Within GFN1-xTB (tight binding), 3C-SiC [F-43m] is found to have a structural energy difference relative to the R3m form of -12.21 meV/atom.